Compound; Space group; Method; Result
Ag2CuPt2O6; C2/m, no. 12; r²SCAN+U; enthalpy of formation -0.60 eV/atom
MgNi11; C2/m, no. 12; DFT (r2SCAN); "average QTAIM atomic volume of Mg 4.6 Å^3; average QTAIM atomic volume of Ni 11.4 Å^3"
Rh4Sn3Bi; Pm, no. 6; DFT (r2SCAN); stiffness coefficient c46 -1.7 GPa
Ba2CuGa; P2_1/m, no. 11; DFT (r2SCAN); mean atomic volume 32.9 Å³ per atom